Simulation summary

r2SCAN-D4/SMD//B3LYP-D4 gives hydrolytic Si–N scission mediated by aqueous H₃PO₄ in a Si(NHSiH₃)₂F-NHSiH₃ cluster representing silicon nitride (3 further explicit waters, etchant at 1 mol/L, associative path) (remark: this method missed its lab check; the change with temperature is unreliable; ωB97M-V's Si-N barriers are far below those from measured etch rates) a log10 of the Eyring rate per bond in s⁻¹ (80 °C, 1 mol/L of etchant) of 4.9 and a log10 of the Eyring rate per bond in s⁻¹ (160 °C, 1 mol/L of etchant) of 5.0. r2SCAN+rVV10 gives a top Hf atom (originally bonded to 6 O) carrying 1 OiPr (the surface has 1 H on its O atoms) on pristine monoclinic HfO₂(1̄11) (1.31 nm² cell) a Bader charge of the Hf atom of 2.74 e, a total Bader charge of the ligands of -0.70 e, an outward displacement of the Hf atom of 0.00 Å, a length of the Hf atom's shortest bond to the surface of 2.04 Å and a number of the Hf atom's remaining bonds to the surface of 6. r2SCAN ΔSCF on r2SCAN+rVV10 geometries predicts that a C atom (in C4H12NSi; bonded to 2 H, N and C; one of 2 alike) of the adsorbed product of the step O-H* + SiH2(NEt2)2 → O-SiH2(NEt2)* + HNEt2 on amorphous SiO₂ with 4.1 OH groups/nm² (coverage 0.69 per nm²) (remark: not checked against measurements; one small patch, and a learned potential made the glass; the surface is metastable, as it has a lower form; the product may have lower forms) has a core-level C 1s binding-energy shift (relative to C bonded to 2 H, N and C in gaseous SiH2(NEt2)2) of -0.04 eV, an initial-state part of the C 1s shift (relative to C bonded to 2 H, N and C in gaseous SiH2(NEt2)2) of 0.68 eV and a final-state (screening) part of the C 1s shift (relative to C bonded to 2 H, N and C in gaseous SiH2(NEt2)2) of -0.72 eV. HSE06 on r2SCAN geometries predicts that an O atom (bonded to 1 In and 2 Ga; 2.70 Å from the defect) at an O vacancy (charge +2; the missing O was bonded to 2 In and 1 Ga; nearest metals In at 2.2 Å, Ga at 2.3 Å, In at 2.6 Å, In at 3.0 Å and Ga at 3.4 Å) in amorphous mixed oxide of indium, gallium and zinc in the atomic proportions 3:2:1 (remark: such values missed their lab check; a learned potential made the glass) has a quadrupole coupling C_Q of ¹⁷O of 5.69 MHz. HSE06 gives substitutional Ag on the Si site (Ag_Si) in β-Si₃N₄ (in its lowest form at each charge) (remark: the supercell may bias an open shell's anisotropy; not checked against measurements) a transition level above the valence band top at a hydrostatic volume change of -1.5% (-1/-2) of 1.948 eV, a transition level above the valence band top at a hydrostatic volume change of +1.5% (-1/-2) of 1.859 eV, a transition level above the valence band top at -2% biaxial strain in the (001) plane (-1/-2) of 2.086 eV, a transition level above the valence band top at +2% biaxial strain in the (001) plane (-1/-2) of 1.723 eV, a transition level above the valence band top at -1% strain under uniaxial stress along [100] in the most favourable orientation (-1/-2) of 1.895 eV and a transition level above the valence band top at +1% strain under uniaxial stress along [100] in the most favourable orientation (-1/-2) of 1.843 eV. LAK + Landauer transport predicts that the Σ35 (513)[11-2] symmetric tilt grain boundary in bcc W (remark: the same calculation in r2SCAN missed its lab check) has a specific resistance of 1.54 fΩ m², a mean electron reflection probability of 53.0 % and a Landauer conductance per area of 0.3436 ×10¹⁵ S/m². r2SCAN predicts that a P antisite on the In site (P_In) in ZB InP (charge 0) has a Bader charge of In (mean over 3 atoms 4.7 Å from the defect's centre) of 0.80 e. r2SCAN+rVV10//rev-vdW-DF2 gives the reaction Ru(Me-amd)2(CO)2(g) + 10 N2O(g) → Ru(s) + 6 CO2(g) + 4 HCN(g) + 7 H2(g) + 10 N2(g) (Me-amd: N,N'-dimethylacetamidinate) (remark: this method missed its lab check, putting depositions too far uphill) an electronic reaction energy of -15.61 eV, a reaction free energy with each gas at 1 bar (200 °C) of -28.18 eV, a reaction free energy with each gas at 1 bar (300 °C) of -30.35 eV and a reaction free energy with each gas at 1 bar (400 °C) of -32.55 eV.